We ran r2SCAN on ordered Mn₃Ge₀.₅Si₀.₅ (P4/mmm) and found that its theoretical density is 7.19 g cm⁻³, its E_compound − E_competing phases is 1 meV per atom, its cohesive energy per atom is 3.70 eV atom⁻¹ and its DOS at the Fermi level is 0.44 per eV per atom. When Nd₄As₃S (I4/mmm) is calculated with r2SCAN+rVV10, the elongation of the equilibrium morphology is 1.03, the equilibrium morphology flatness is 1, the Wulff-shape surface energy Σγ_hkl A_hkl/ΣA_hkl is 0.84 J m-2, the 5 nm particle formation energy is -1.766 eV atom⁻¹, the sphericity of the Wulff shape is 0.81 and the relative area of the {001} form in the equilibrium morphology is 32.6 %. When Cu₂NiSc (R-3m) is calculated with r2SCAN, the magnetization M is 0.0 Bohr magnetons per atom. When Zr5CuBi3 (P63/mcm) is calculated with r2SCAN+rVV10, the magnetization M is 0.0 Bohr magnetons per atom.